Computed values

* Cd2ZnCl6, sheet, +1.2% biaxial strain in its plane: WC VBM depth below vacuum 8.03 eV
* germanium selenide, 2D form, biaxially strained in plane by +1.5%: DFT-PBE VBM depth below vacuum 4.73 eV